First-principles data

According to r2SCAN+U, Ca3Mg2V3O12 (space group I41/acd) has an effective density of states in the valence band at 300 K of 2.4e+20 per cm³, an energy offset ΔE to the next same-spin valence band of 0.00 eV and an energy spacing ΔE between the α- and β-spin valence-band tops of 2.91 eV.